Computed values

1. intermetallic AuCu$_{5}$Sn$_{6}$ in No. 148, In-for-Sn substitution (In$_{Sn}$), substituted fraction x = 1/12: r2SCAN D(E) averaged from about 0.4 eV below to about 0.4 eV above E$_{F}$ 0.309 states/eV per atom
2. Sr4TaTi3O12 in Im-3m, neutral Ti vacancy, 40-atom cell: r2SCAN D(E) averaged from about 0.4 eV below to about 0.4 eV above E$_{F}$ 0.404 states/eV per atom
3. intermetallic Ti$_{5}$Sn$_{3}$ in No. 193, Sc-for-Ti substitution (Sc$_{Ti}$) (15-fold site), substituted fraction x = 1/20: HSE06 D(E) averaged from about 0.4 eV below to about 0.4 eV above E$_{F}$ 0.499 states/eV per atom
4. Zr3Nb4N7 in Cm, neutral Zr vacancy (site 3 of 3), 42-atom cell: MS-PBEl D(E) averaged from about 0.4 eV below to about 0.4 eV above E$_{F}$ 0.251 states/eV per atom